MACE-MPA-0 (machine-learned potential) gives CsKOsO4 [I-4] a VRH shear modulus G of 3.32 GPa, a polycrystalline Young's modulus (Hill) of 9.39 GPa, an elastic tensor component C11 of 33.70 GPa, an elastic tensor component C12 of 15.07 GPa, an elastic tensor component C13 of 12.40 GPa and an elastic tensor component C33 of 22.26 GPa.
PET-OMAD-S (machine-learned potential) gives orthorhombic Ti3TaNb2Mo3Al3 [#35] a VRH shear modulus G of 69.55 GPa, a polycrystalline Young's modulus (Hill) of 181.3 GPa, a highest Γ-point phonon frequency of the simulation cell of 322.2 cm^-1, an enthalpy of mixing ΔH_mix from the P4mm end members TiNbMoAl and TiTaMoAl of 0.355 meV/atom, a ν_H of 0.304 and a longitudinal wave velocity of the polycrystalline aggregate of 5.707 km/s.
PET-MAD-S 1.6 (machine-learned potential) gives tetragonal ordered Ba0.5Sr2.5MgAg2 [#139] a VRH shear modulus G of 13.44 GPa, a polycrystalline Young's modulus (Hill) of 34.69 GPa, a highest Γ-point phonon frequency of the simulation cell of 170.2 cm^-1, an enthalpy of mixing ΔH_mix from the P4/mmm end members Ba3MgAg2 and Sr3MgAg2 of 0.618 meV/atom, a ν_H of 0.291 and a longitudinal wave velocity of the polycrystalline aggregate of 3.178 km/s.
PET-OMAD-S+D3(BJ) (machine-learned potential) predicts that Ag2Hg2P2Se5S3 [P1] has a VRH shear modulus G of 18.65 GPa, a polycrystalline Young's modulus (Hill) of 49.22 GPa, a highest Γ-point phonon frequency of the simulation cell of 518.4 cm^-1, an enthalpy of mixing ΔH_mix from the Pc end members AgHgPS4 and AgHgPSe4 of 2.976 meV/atom, a ν_H of 0.320 and a longitudinal wave velocity of the polycrystalline aggregate of 3.313 km/s.
LDA predicts that tetragonal ordered Na0.5Li1.5Se [#115] has a VRH shear modulus G of 19.73 GPa, a polycrystalline Young's modulus (Hill) of 49.95 GPa, an elastic tensor component C11 of 64.54 GPa, an elastic tensor component C12 of 20.89 GPa and an elastic tensor component C13 of 20.84 GPa.
PBEsol gives SrBaAsCl [R3m] a VRH shear modulus G of 16.65 GPa, a polycrystalline Young's modulus (Hill) of 42.04 GPa, an elastic tensor component C11 of 57.99 GPa, an elastic tensor component C12 of 20.43 GPa and an elastic tensor component C13 of 19.78 GPa.
PBEsol predicts that Cs2AuCl [R3m] has a VRH shear modulus G of 4.99 GPa, a polycrystalline Young's modulus (Hill) of 13.17 GPa, an elastic tensor component C11 of 16.00 GPa, an elastic tensor component C12 of 9.06 GPa and an elastic tensor component C13 of 9.34 GPa.
PET-MAD-S 1.6 (machine-learned potential) predicts that orthorhombic Mg2ZrO4 [#55] has a VRH shear modulus G of 79.28 GPa, a polycrystalline Young's modulus (Hill) of 201.1 GPa, a ν_H of 0.268, a longitudinal wave velocity of the polycrystalline aggregate of 7.699 km/s, a transverse acoustic velocity v_T in polycrystalline form of 4.332 km/s and an elastic Debye temperature θ_D of 636.8 K.
MACE-MPA-0+D3(BJ) (machine-learned potential) gives rhombohedral LuZnPO [#166] a VRH shear modulus G of 57.01 GPa, a polycrystalline Young's modulus (Hill) of 147.8 GPa, an elastic tensor component C11 of 206.7 GPa, an elastic tensor component C12 of 86.46 GPa, an elastic tensor component C13 of 72.32 GPa and an elastic tensor component C33 of 214.3 GPa.
MACE-MPA-0 (machine-learned potential) predicts that cubic HfFeIrGa [#216] has a VRH shear modulus G of 78.33 GPa, a polycrystalline Young's modulus (Hill) of 205.7 GPa, an elastic tensor component C11 of 249.4 GPa, an elastic tensor component C12 of 150.7 GPa, an elastic tensor component C44 of 106.7 GPa and a ν_H of 0.313.
SevenNet-l3i5 (machine-learned potential) predicts that tetragonal Zr2WNi [#123] has a VRH shear modulus G of 25.89 GPa, a polycrystalline Young's modulus (Hill) of 73.71 GPa, an elastic tensor component C11 of 200.4 GPa, an elastic tensor component C12 of 126.4 GPa, an elastic tensor component C13 of 149.9 GPa and an elastic tensor component C33 of 194.5 GPa.
PET-OMat-S (machine-learned potential) predicts that orthorhombic HfCrPt4 [#47] (remark: not the ground state) has a VRH shear modulus G of 80.29 GPa, a polycrystalline Young's modulus (Hill) of 213.8 GPa, a ν_H of 0.332, a longitudinal wave velocity of the polycrystalline aggregate of 4.264 km/s, a transverse acoustic velocity v_T in polycrystalline form of 2.141 km/s and an elastic Debye temperature θ_D of 283.9 K.
PET-OMat-S (machine-learned potential) predicts that tetragonal LaLu3Co4Si4 [#107] has a VRH shear modulus G of 51.14 GPa, a polycrystalline Young's modulus (Hill) of 127.5 GPa, a highest Γ-point phonon frequency of the simulation cell of 365.7 cm^-1, an enthalpy of mixing ΔH_mix from the P4/nmm end members LaCoSi and LuCoSi of 26.37 meV/atom, a ν_H of 0.246 and a longitudinal wave velocity of the polycrystalline aggregate of 4.335 km/s.
PET-MAD-S 1.6 (machine-learned potential) predicts that Cu2SnS2Se [Imm2] has a VRH shear modulus G of 25.99 GPa, a polycrystalline Young's modulus (Hill) of 69.09 GPa, a ν_H of 0.329, a longitudinal wave velocity of the polycrystalline aggregate of 4.464 km/s, a transverse acoustic velocity v_T in polycrystalline form of 2.252 km/s and an elastic Debye temperature θ_D of 272.5 K.
SevenNet-0 (machine-learned potential) predicts that rhombohedral Ca2ScTaO6 [#148] has a VRH shear modulus G of 51.20 GPa, a polycrystalline Young's modulus (Hill) of 137.6 GPa, an elastic tensor component C11 of 279.2 GPa, an elastic tensor component C12 of 122.3 GPa, an elastic tensor component C13 of 83.23 GPa and an elastic tensor component C33 of 209.1 GPa.
PET-OMat-S (machine-learned potential) gives tetragonal IrCo4 [#87] a VRH shear modulus G of 96.52 GPa, a polycrystalline Young's modulus (Hill) of 234.0 GPa, an elastic tensor component C11 of 243.1 GPa, an elastic tensor component C12 of 71.70 GPa, an elastic tensor component C13 of 96.53 GPa and an elastic tensor component C33 of 204.5 GPa.
MACE-MPA-0 (machine-learned potential) gives orthorhombic RuRh2Zn [#65] a VRH shear modulus G of 97.06 GPa, a polycrystalline Young's modulus (Hill) of 254.7 GPa, a ν_H of 0.312, a longitudinal wave velocity of the polycrystalline aggregate of 5.690 km/s, a transverse acoustic velocity v_T in polycrystalline form of 2.975 km/s and an elastic Debye temperature θ_D of 410.2 K.
PET-OMAD-S+D3(BJ) (machine-learned potential) gives rhombohedral ordered InP0.125As0.625Sb0.25 [#160] a VRH shear modulus G of 22.99 GPa, a polycrystalline Young's modulus (Hill) of 60.65 GPa, an elastic tensor component C11 of 90.91 GPa, an elastic tensor component C12 of 39.01 GPa, an elastic tensor component C13 of 35.38 GPa and an elastic tensor component C33 of 101.4 GPa.
PET-MAD-S 1.6+D3(BJ) (machine-learned potential) gives monoclinic LiYBr4 [#12] a VRH shear modulus G of 8.49 GPa, a polycrystalline Young's modulus (Hill) of 21.22 GPa and a ν_H of 0.249.
PET-MAD-S 1.6 (machine-learned potential) predicts that tetragonal Pd2CuAl4 [#123] has a VRH shear modulus G of 52.31 GPa, a polycrystalline Young's modulus (Hill) of 137.7 GPa, an elastic tensor component C11 of 214.6 GPa, an elastic tensor component C12 of 52.86 GPa, an elastic tensor component C13 of 104.4 GPa and an elastic tensor component C33 of 172.3 GPa.
MACE-MPA-0 (machine-learned potential) predicts that tetragonal MgAgCu2 [#139] has a VRH shear modulus G of 34.41 GPa, a polycrystalline Young's modulus (Hill) of 91.14 GPa, an elastic tensor component C11 of 108.4 GPa, an elastic tensor component C12 of 73.38 GPa, an elastic tensor component C13 of 76.42 GPa and an elastic tensor component C33 of 109.4 GPa.
PBEsol predicts that cubic InB3N4 [#215] has a VRH shear modulus G of 150.3 GPa, a polycrystalline Young's modulus (Hill) of 382.0 GPa, an elastic tensor component C11 of 457.2 GPa, an elastic tensor component C12 of 187.6 GPa and an elastic tensor component C44 of 161.7 GPa.
PET-OMAD-S (machine-learned potential) gives orthorhombic RuPt3 [#47] a VRH shear modulus G of 117.1 GPa, a polycrystalline Young's modulus (Hill) of 308.0 GPa, a ν_H of 0.315, a longitudinal wave velocity of the polycrystalline aggregate of 4.706 km/s, a transverse acoustic velocity v_T in polycrystalline form of 2.446 km/s and an elastic Debye temperature θ_D of 333.8 K.
PET-OMat-S (machine-learned potential) predicts that trigonal AgNaCu2Se2 [#164] has a VRH shear modulus G of 11.89 GPa, a polycrystalline Young's modulus (Hill) of 32.79 GPa, an elastic tensor component C11 of 104.0 GPa, an elastic tensor component C12 of 58.48 GPa, an elastic tensor component C13 of 25.74 GPa and an elastic tensor component C33 of 41.22 GPa.
PET-MAD-S 1.6 (machine-learned potential) gives rhombohedral Ga7P2As3Sb2 [#160] a VRH shear modulus G of 38.99 GPa, a polycrystalline Young's modulus (Hill) of 96.73 GPa, an elastic tensor component C11 of 118.1 GPa, an elastic tensor component C12 of 35.70 GPa, an elastic tensor component C13 of 29.38 GPa and an elastic tensor component C33 of 134.0 GPa.
PET-OMAD-S (machine-learned potential) predicts that rhombohedral LiSnAs [#166] has a VRH shear modulus G of 24.39 GPa, a polycrystalline Young's modulus (Hill) of 60.70 GPa, an elastic tensor component C11 of 76.72 GPa, an elastic tensor component C12 of 30.69 GPa, an elastic tensor component C13 of 24.40 GPa and an elastic tensor component C33 of 52.30 GPa.
MACE-MPA-0 (machine-learned potential) predicts that Ta6As5P [P-62m] has a VRH shear modulus G of 118.5 GPa, a polycrystalline Young's modulus (Hill) of 301.1 GPa, an elastic tensor component C11 of 329.3 GPa, an elastic tensor component C12 of 147.9 GPa, an elastic tensor component C13 of 154.6 GPa and an elastic tensor component C33 of 403.7 GPa.
PBEsol gives Ge2PN3 [P21] (remark: doubtful: it relaxed to a cell whose proportions differ from the given one's by over 8%) a VRH shear modulus G of 60.32 GPa, a polycrystalline Young's modulus (Hill) of 145.9 GPa, a highest Γ-point phonon frequency of the simulation cell of 951.0 cm^-1, a ν_H of 0.209, a longitudinal wave velocity of the polycrystalline aggregate of 5.697 km/s and a transverse acoustic velocity v_T in polycrystalline form of 3.455 km/s.
PET-OMAD-S+D3(BJ) (machine-learned potential) gives trigonal Pb2ZnI6 [#162] a VRH shear modulus G of 7.32 GPa, a polycrystalline Young's modulus (Hill) of 19.46 GPa, an elastic tensor component C11 of 33.81 GPa, an elastic tensor component C12 of 14.01 GPa, an elastic tensor component C13 of 12.06 GPa and an elastic tensor component C33 of 28.15 GPa.
PET-MAD-S 1.6 (machine-learned potential) gives trigonal Rb2KCl3 [#164] a VRH shear modulus G of 10.15 GPa, a polycrystalline Young's modulus (Hill) of 25.37 GPa, an elastic tensor component C11 of 29.49 GPa, an elastic tensor component C12 of 8.41 GPa, an elastic tensor component C13 of 12.55 GPa and an elastic tensor component C33 of 25.94 GPa.
PBEsol predicts that ilmenite-type CaPbO3 [#148] has a VRH shear modulus G of 45.95 GPa, a polycrystalline Young's modulus (Hill) of 121.4 GPa, an elastic tensor component C11 of 200.5 GPa, an elastic tensor component C12 of 108.8 GPa and an elastic tensor component C13 of 71.39 GPa.
PBEsol predicts that trigonal ZrPt2O6 [#162] has a VRH shear modulus G of 88.47 GPa, a polycrystalline Young's modulus (Hill) of 234.0 GPa, an elastic tensor component C11 of 385.5 GPa, an elastic tensor component C12 of 202.7 GPa and an elastic tensor component C13 of 182.5 GPa.